Simulation summary

Within GGA-PBEsol, wurtzite Al0.75Sc0.25N with 8.33% Ga on the cation sublattice (film orientation (0001), -3% biaxial strain, Al32Sc12Ga4N48 simulation cell, one quasi-random structure) (remark: the same calculation in r2SCAN+rVV10 missed its lab check) is found to have a thickness coupling coefficient kt² of 5.3 %.